At the DFT (r2SCAN) level, TbNi₄B (P6/mmm) shows a C11 of 286 GPa, a C12 of 109 GPa, a C13 of 117 GPa, a C33 of 322 GPa and a C44 of 75.3 GPa.
According to r²SCAN+rVV10, Cr₂TiTe₄ (C2/m) has a C44 of 41.0 GPa, a C55 of 34.7 GPa, a C66 of 38.6 GPa, a C15 of -7.3 GPa, a C25 of 5.7 GPa and a C35 of 9.8 GPa.